Calculated properties

Crystal & System & Functional & Remark & Thermodynamically stable charge state with the Fermi level at the Si valence band maximum [e] & Equilibrium charge state at E$_{F}$ = E$_{C}$ in Si [e] \\
\hline
V_O–F complex near the interface of SiO$_{2}$ with Si(001), model 3 & 0.4 Å into the amorphous SiO2 from interface 1 & HSE & one site in one model; shallow levels aren't counted; the passivant doesn't stay bonded at the defect; its rebonding leaves an atom further out short of a bond; its depth differs with its charge & 1 & -1 \\
H_i in the interfacial region of HfSiO$_{4}$ on Si(001) & 0.1 Å into the Si from interface 2, the lower (001) face of Si against HfSiO4, bonded to 1 O at charge +1, bonded to 1 Si at charge -1 & r²SCAN & one site in one model; shallow levels aren't counted; its rebonding leaves an atom further out short of a bond & 1 & -1 \\